Relaxed structures from a DFT study of Be on Ga's site in Ga7AlAs8 (F-43m)

They can include metastable forms and reference structures, such as a clean host or a free molecule. Learned potentials proposed many of the starting structures, and made any amorphous part.

A periodic cell (Al4As32BeGa27, charge -1), relaxed in r2SCAN with forces of up to 0.22 eV/Å left:
64
Lattice="0 11.3396 0 -11.3396 0 0 0 0 11.3396" pbc="T T T"
Ga -2.799 2.796 0.013
Al -0.007 5.662 0.004
Ga -8.544 8.542 0.013
Al -5.678 11.333 0.005
Be -0.027 11.313 0.023
As -1.317 1.335 1.312
As -10.005 10.023 1.312
As -7.096 1.419 1.414
As -9.92 4.244 1.413
As -4.239 4.243 1.409
As -7.098 7.101 1.409
As -1.411 7.106 1.407
As -4.234 9.928 1.407
Ga -2.792 0.038 2.788
Ga -5.668 2.832 2.827
Ga -0.018 2.796 2.794
Ga -8.507 5.671 2.828
Ga -2.827 5.68 2.823
Ga -11.302 8.547 2.788
Ga -5.66 8.513 2.823
Ga -8.545 11.322 2.794
As -4.247 1.408 4.242
As -7.09 4.249 4.249
As -1.413 4.242 4.234
As -9.931 7.093 4.242
As -7.097 9.927 4.234
As -1.413 9.927 4.23
As -9.933 1.408 4.25
As -4.258 7.082 4.254
Ga -8.511 2.828 5.667
Ga -2.831 2.831 5.664
Al -5.675 5.664 5.672
Ga -0.002 5.666 5.67
Ga -8.508 8.51 5.663
Ga -2.828 8.513 5.657
Ga -5.674 11.338 5.67
Al -0.008 11.331 5.672
As -7.106 1.405 7.103
As -1.415 1.418 7.09
As -9.934 4.234 7.102
As -4.251 4.249 7.086
As -7.091 7.089 7.085
As -1.414 7.101 7.093
As -9.921 9.924 7.091
As -4.239 9.927 7.094
Ga -5.671 2.829 8.508
Ga -8.512 5.67 8.507
Ga -2.832 5.671 8.504
Ga -5.669 8.508 8.503
Ga -0.018 8.54 8.539
Ga -2.798 11.323 8.539
Ga -8.557 0.025 8.552
Ga -11.314 2.784 8.552
As -4.255 1.407 9.929
As -7.107 4.233 9.931
As -1.417 4.245 9.917
As -9.933 7.085 9.93
As -4.247 7.093 9.927
As -7.095 9.924 9.917
As -10.048 1.292 10.043
As -1.317 10.022 9.999
Ga -8.556 2.783 11.309
Ga -5.675 5.665 11.337
Ga -2.793 8.547 11.297

A periodic cell (Al4As32BeGa27, charge -1), relaxed in r2SCAN with forces of up to 0.20 eV/Å left:
64
Lattice="0 11.3396 0 -11.3396 0 0 0 0 11.3396" pbc="T T T"
Al -5.672 0.001 0.006
Ga -0.019 0.038 0.035
Ga -2.793 2.814 0.028
Ga -8.553 2.865 0.047
Al -11.319 5.622 0.046
Ga -5.673 5.665 0.003
As -7.092 1.424 1.414
As -4.24 4.252 1.415
As -7.101 7.073 1.428
As -1.411 7.084 1.413
As -9.918 9.932 1.416
As -4.237 9.935 1.418
As -1.311 1.524 1.497
As -10.042 4.14 1.528
Ga -2.787 0.046 2.793
Ga -5.666 2.836 2.833
Ga -8.553 5.62 2.803
Ga -11.334 8.506 2.832
Ga -5.661 8.504 2.831
Ga -8.541 0.046 2.855
Be -0.008 2.812 2.854
Ga -2.792 5.638 2.854
As -1.309 4.169 4.143
As -4.234 1.421 4.246
As -10.014 1.508 4.159
As -7.092 4.255 4.246
As -7.092 9.936 4.24
As -1.407 9.94 4.241
As -9.919 7.078 4.251
As -4.244 7.071 4.25
Al -11.306 0.034 5.633
Ga -8.542 2.813 5.621
Ga -2.787 2.875 5.621
Ga -0.02 5.633 5.63
Ga -5.663 0.008 5.659
Al -5.671 5.663 5.668
Ga -8.503 8.509 5.66
Ga -2.824 8.51 5.651
As -7.092 1.428 7.071
As -1.407 1.427 7.066
As -4.237 4.25 7.072
As -9.917 4.253 7.076
As -7.087 7.088 7.083
As -1.409 7.083 7.072
As -9.92 9.933 7.075
As -4.242 9.927 7.081
Ga -8.502 0.008 8.5
Ga -2.822 0.017 8.497
Ga -11.335 2.836 8.501
Ga -5.662 2.838 8.503
Ga -8.507 5.671 8.507
Ga -2.828 5.671 8.499
Ga -11.33 8.505 8.503
Ga -5.664 8.507 8.499
As -9.92 1.418 9.929
As -4.245 1.416 9.936
As -7.102 4.24 9.935
As -1.413 4.256 9.923
As -9.939 7.066 9.942
As -4.252 7.085 9.925
As -7.085 9.923 9.92
As -1.408 9.935 9.925
Ga -8.507 8.501 11.337
Ga -2.826 8.509 11.338

A periodic cell (Al8As64BeGa55, charge -1), relaxed in r2SCAN:
128
Lattice="-11.3396 0 11.3396 0 11.3396 11.3396 -11.3396 11.3396 0" pbc="T T T"
Ga -2.793 2.794 0.026
Ga -5.671 5.67 0.007
Ga -8.547 8.547 0.025
As -1.324 1.323 1.323
As -10.013 10.013 1.33
As -4.241 4.241 1.409
As -7.101 7.1 1.409
Ga -2.794 0.026 2.793
Ga -5.664 2.837 2.836
Ga -0.027 2.793 2.792
Ga -8.503 5.676 2.835
Ga -2.837 5.664 2.836
Ga -11.317 8.544 2.795
Ga -5.677 8.504 2.835
Ga -8.544 11.317 2.793
As -4.242 1.41 4.241
As -1.41 4.24 4.239
As -9.93 7.099 4.24
As -12.755 9.927 4.241
As -7.1 9.93 4.239
As -9.928 12.755 4.239
As -7.086 4.256 4.252
As -4.253 7.089 4.251
Ga -5.67 0.006 5.67
Ga -8.502 2.837 5.674
Ga -2.837 2.837 5.663
Ga -11.333 5.669 5.668
Al -5.669 5.672 5.667
Ga -0.008 5.67 5.67
Ga -14.168 8.511 5.659
Ga -8.503 8.503 5.663
Ga -2.836 8.503 5.676
Al -11.339 11.34 5.657
Ga -5.67 11.332 5.668
Ga -8.513 14.166 5.661
As -7.1 1.411 7.099
As -9.928 4.241 7.099
As -4.254 4.256 7.085
As -12.755 7.088 7.086
As -7.085 7.087 7.084
As -1.409 7.1 7.1
As -15.59 9.923 7.087
As -9.924 9.924 7.08
As -4.241 9.93 7.099
As -12.755 12.756 7.079
As -7.087 12.756 7.086
As -9.923 15.592 7.086
Ga -8.547 0.025 8.546
Ga -11.316 2.795 8.544
Ga -5.674 2.837 8.502
Ga -14.168 5.661 8.509
Ga -8.502 5.666 8.502
Ga -2.837 5.676 8.502
Ga -17.018 8.51 8.509
Ga -11.333 8.504 8.503
Ga -5.664 8.503 8.502
Ga -0.026 8.547 8.546
Ga -14.175 11.347 8.503
Ga -8.504 11.334 8.503
Ga -2.795 11.316 8.544
Ga -11.345 14.176 8.503
Ga -5.661 14.166 8.512
Ga -8.513 17.017 8.512
As -12.756 4.242 9.924
As -7.1 4.24 9.928
As -15.593 7.086 9.922
As -9.926 7.08 9.925
As -4.242 7.098 9.929
As -18.438 9.924 9.922
As -12.758 9.922 9.921
As -7.081 9.924 9.923
As -15.601 12.754 9.925
As -9.922 12.758 9.921
As -4.241 12.755 9.927
As -12.755 15.599 9.922
As -7.087 15.592 9.922
As -9.926 18.44 9.924
As -10.015 1.329 10.013
As -1.331 10.014 10.013
Ga -8.545 2.795 11.316
Al -11.341 5.656 11.34
Ga -5.67 5.669 11.333
Ga -14.176 8.503 11.345
Ga -8.504 8.504 11.332
Ga -2.796 8.544 11.315
Al -17.022 11.337 11.339
Ga -11.339 11.34 11.339
Al -5.658 11.34 11.338
Ga -14.174 14.175 11.332
Ga -8.503 14.175 11.345
Al -11.338 17.021 11.337
Be -11.338 22.677 11.339
As -9.925 4.242 12.755
As -12.756 7.081 12.755
As -7.086 7.088 12.755
As -15.597 9.923 12.755
As -9.922 9.922 12.758
As -4.241 9.927 12.754
As -18.435 12.755 12.752
As -12.757 12.758 12.757
As -7.079 12.755 12.754
As -15.591 15.591 12.755
As -9.923 15.599 12.754
As -12.753 18.436 12.751
Ga -8.51 5.661 14.167
Ga -11.345 8.503 14.176
Ga -5.66 8.511 14.167
Ga -14.175 11.334 14.175
Ga -8.504 11.347 14.175
Ga -17.018 14.168 14.168
Ga -11.332 14.175 14.174
Ga -14.168 17.018 14.167
As -9.923 7.086 15.593
As -12.756 9.923 15.597
As -7.087 9.923 15.59
As -15.592 12.756 15.592
As -9.926 12.754 15.6
As -18.428 15.59 15.593
As -12.756 15.592 15.59
As -15.594 18.425 15.593
Ga -8.509 8.51 17.017
Al -11.34 11.337 17.022
Ga -14.168 14.168 17.017
Al -17.01 17.007 17.009
As -9.924 9.923 18.438
As -12.754 12.754 18.435
As -15.593 15.59 18.428
As -18.427 18.423 18.427

A periodic cell (Al4As32BeGa27, charge -1), relaxed in HSE06:
64
Lattice="0 11.3396 0 -11.3396 0 0 0 0 11.3396" pbc="T T T"
Ga -2.798 2.794 0.015
Al -0.006 5.664 0.002
Ga -8.546 8.541 0.015
Al -5.676 11.333 0.001
Be -0.018 11.322 0.014
As -1.321 1.332 1.318
As -10.008 10.019 1.318
As -7.092 1.415 1.412
As -9.925 4.247 1.413
As -4.24 4.242 1.409
As -7.097 7.1 1.409
As -1.413 7.098 1.408
As -4.241 9.927 1.408
Ga -2.795 0.032 2.791
Ga -5.67 2.833 2.827
Ga -0.018 2.795 2.794
Ga -8.507 5.67 2.827
Ga -2.83 5.678 2.825
Ga -11.308 8.544 2.79
Ga -5.662 8.511 2.825
Ga -8.545 11.322 2.794
As -9.933 1.406 4.25
As -4.245 1.413 4.241
As -1.413 4.242 4.235
As -9.927 7.095 4.241
As -7.097 9.927 4.236
As -1.411 9.927 4.237
As -7.089 4.252 4.252
As -4.258 7.082 4.254
Ga -5.674 0 5.669
Ga -8.513 2.827 5.665
Ga -2.832 2.834 5.666
Al -5.674 5.666 5.67
Ga -0.001 5.666 5.669
Ga -8.506 8.508 5.666
Ga -2.829 8.511 5.658
Al -0.007 11.333 5.673
As -7.105 1.409 7.1
As -1.418 1.415 7.089
As -9.931 4.235 7.101
As -4.256 4.252 7.085
As -7.088 7.084 7.085
As -1.413 7.1 7.093
As -9.924 9.922 7.089
As -4.24 9.927 7.092
Ga -8.552 0.02 8.547
Ga -11.319 2.788 8.547
Ga -5.67 2.826 8.508
Ga -8.513 5.67 8.508
Ga -2.83 5.67 8.502
Ga -5.67 8.51 8.503
Ga -0.019 8.541 8.541
Ga -2.799 11.321 8.541
As -4.253 1.408 9.929
As -7.104 4.235 9.927
As -1.417 4.247 9.921
As -9.933 7.087 9.928
As -4.246 7.094 9.923
As -7.094 9.922 9.921
As -10.033 1.307 10.029
As -1.322 10.018 10.004
Ga -8.551 2.789 11.315
Ga -5.674 5.666 11.337
Ga -2.796 8.544 11.303

A periodic cell (Al4As32BeGa27, net moment 1 μB), relaxed in HSE06:
64
Lattice="0 11.3396 0 -11.3396 0 0 0 0 11.3396" pbc="T T T"
Ga -2.795 2.799 0.016
Ga -5.67 5.67 0
Al -0.006 5.666 0.003
Ga -8.542 8.545 0.017
Al -5.674 11.334 0.002
Be -0.01 11.33 0.02
As -1.326 1.327 1.316
As -10.013 10.014 1.316
As -7.096 1.412 1.409
As -9.928 4.244 1.409
As -4.243 4.238 1.407
As -7.102 7.097 1.408
As -1.417 7.095 1.407
As -4.245 9.923 1.408
Ga -2.793 0.032 2.794
Ga -5.669 2.836 2.829
Ga -0.014 2.8 2.796
Ga -8.504 5.672 2.83
Ga -2.826 5.681 2.828
Ga -11.308 8.546 2.793
Ga -5.659 8.514 2.828
Ga -8.539 11.326 2.796
As -9.938 1.401 4.245
As -4.248 1.409 4.238
As -7.092 4.248 4.248
As -1.417 4.239 4.233
As -9.931 7.092 4.238
As -7.101 9.923 4.234
As -1.414 9.925 4.235
As -4.259 7.081 4.251
Ga -5.669 0.004 5.672
Ga -8.51 2.831 5.664
Ga -2.831 2.839 5.669
Ga -11.336 5.67 5.672
Al -5.672 5.668 5.67
Ga -8.5 8.508 5.669
Ga -2.824 8.515 5.66
Al -0.006 11.335 5.676
As -7.11 1.405 7.097
As -1.424 1.414 7.087
As -9.935 4.23 7.097
As -4.26 4.25 7.085
As -7.089 7.08 7.085
As -1.415 7.098 7.091
As -9.926 9.916 7.086
As -4.242 9.924 7.091
Ga -8.548 0.022 8.549
Ga -11.318 2.792 8.549
Ga -5.666 2.831 8.509
Ga -8.508 5.673 8.51
Ga -2.827 5.673 8.504
Ga -5.667 8.512 8.505
Ga -0.012 8.545 8.544
Ga -2.795 11.328 8.544
As -4.257 1.405 9.925
As -7.107 4.232 9.924
As -1.421 4.244 9.918
As -9.935 7.083 9.925
As -4.248 7.091 9.92
As -7.097 9.919 9.918
As -10.038 1.302 10.024
As -1.325 10.016 10.005
Ga -8.548 2.792 11.315
Ga -2.795 8.546 11.308

A periodic cell (Al4As32BeGa27, charge -1), relaxed in DD-RSH-CAM:
64
Lattice="0 11.3396 0 -11.3396 0 0 0 0 11.3396" pbc="T T T"
Ga -2.8 2.795 0.014
Al -0.007 5.662 0.004
Ga -8.545 8.541 0.013
Al -5.677 11.333 0.004
Be -0.027 11.313 0.023
As -1.316 1.335 1.311
As -10.005 10.024 1.312
As -7.091 1.413 1.409
As -9.927 4.249 1.409
As -4.239 4.244 1.409
As -7.097 7.101 1.409
As -1.407 7.099 1.403
As -4.241 9.933 1.403
Ga -2.792 0.037 2.788
Ga -5.669 2.832 2.827
Ga -0.018 2.795 2.795
Ga -8.507 5.67 2.827
Ga -2.828 5.679 2.824
Ga -11.303 8.547 2.788
Ga -5.661 8.512 2.824
Ga -8.545 11.321 2.795
As -4.245 1.409 4.24
As -1.412 4.243 4.234
As -9.93 7.094 4.24
As -7.096 9.928 4.234
As -1.408 9.932 4.236
As -9.936 1.404 4.254
As -7.085 4.254 4.255
As -4.262 7.078 4.258
Ga -5.674 -0.001 5.67
Ga -8.512 2.827 5.668
Ga -2.831 2.831 5.664
Al -5.675 5.665 5.672
Ga -0.001 5.666 5.67
Ga -8.508 8.51 5.664
Ga -2.829 8.512 5.657
Al -0.007 11.332 5.671
As -7.105 1.405 7.103
As -1.411 1.412 7.085
As -9.934 4.234 7.102
As -4.257 4.254 7.081
As -7.086 7.083 7.08
As -1.413 7.101 7.092
As -9.927 9.928 7.086
As -4.24 9.928 7.093
Ga -5.671 2.828 8.508
Ga -8.512 5.669 8.508
Ga -2.831 5.67 8.504
Ga -5.67 8.508 8.503
Ga -0.018 8.54 8.54
Ga -2.799 11.322 8.54
Ga -8.557 0.024 8.551
Ga -11.316 2.784 8.551
As -4.259 1.403 9.932
As -7.106 4.234 9.931
As -1.412 4.249 9.924
As -9.936 7.082 9.933
As -4.246 7.094 9.926
As -7.09 9.928 9.923
As -10.047 1.294 10.042
As -1.316 10.023 9.999
Ga -8.556 2.783 11.311
Ga -5.675 5.665 11.337
Ga -2.793 8.548 11.298

A periodic cell (Al4As32BeGa27, net moment 1 μB), relaxed in DD-RSH-CAM:
64
Lattice="0 11.3396 0 -11.3396 0 0 0 0 11.3396" pbc="T T T"
Ga -2.798 2.8 0.015
Ga -5.67 5.669 0
Al -0.005 5.665 0.006
Ga -8.54 8.543 0.014
Al -5.675 11.335 0.006
Be -0.021 11.318 0.027
As -1.323 1.329 1.308
As -10.01 10.016 1.308
As -7.099 1.408 1.406
As -9.932 4.242 1.406
As -4.242 4.239 1.407
As -7.101 7.097 1.407
As -1.41 7.097 1.403
As -4.243 9.93 1.402
Ga -2.79 0.04 2.791
Ga -5.669 2.836 2.828
Ga -0.016 2.8 2.797
Ga -8.503 5.67 2.828
Ga -2.824 5.685 2.827
Ga -5.655 8.516 2.827
Ga -11.3 8.551 2.792
Ga -8.541 11.324 2.798
As -9.939 1.401 4.247
As -4.251 1.406 4.237
As -1.417 4.24 4.233
As -9.934 7.089 4.236
As -7.1 9.923 4.233
As -1.411 9.93 4.234
As -7.087 4.252 4.253
As -4.265 7.075 4.255
Ga -5.669 0.003 5.674
Ga -8.506 2.832 5.667
Ga -2.828 2.835 5.667
Ga -11.337 5.671 5.674
Al -5.672 5.668 5.675
Ga -8.505 8.512 5.667
Ga -2.824 8.516 5.658
Al -0.004 11.335 5.673
As -7.11 1.402 7.1
As -1.413 1.409 7.084
As -9.938 4.229 7.099
As -4.259 4.25 7.078
As -7.09 7.081 7.078
As -1.417 7.099 7.093
As -9.93 9.926 7.085
As -4.241 9.923 7.093
Ga -5.666 2.834 8.509
Ga -8.507 5.673 8.508
Ga -2.828 5.672 8.506
Ga -5.668 8.512 8.506
Ga -0.009 8.544 8.543
Ga -2.795 11.331 8.543
Ga -8.55 0.028 8.555
Ga -11.312 2.79 8.554
As -4.264 1.401 9.927
As -7.111 4.229 9.927
As -1.416 4.246 9.921
As -9.939 7.076 9.928
As -4.249 7.091 9.924
As -7.094 9.924 9.921
As -10.054 1.286 10.035
As -1.319 10.021 10
Ga -8.555 2.785 11.31
Ga -2.79 8.55 11.304
